rev-vdW-DF2 gives HCOOH adsorbed on the Mo(110) surface with 2.3 preadsorbed Cp ligands per nm² (1.75 nm² cell) (remark: this method missed its lab check on clean surfaces; the clean surface's cell may differ in width) a change in adsorption energy from the clean surface (positive if weaker) of 0.08 eV.
RPBE//rev-vdW-DF2 gives Ru(PF3) on Ru(0001) with 5.9 preadsorbed P atoms per nm² (1.02 nm² cell) (remark: the same calculation in rev-vdW-DF2 missed its lab check on clean surfaces; the surface itself rearranges; a bond is so stretched that an adsorbate may be little more than its pieces; a ligand is bound by another atom than usual) a change in adsorption energy from the clean surface (positive if weaker) of -1.17 eV.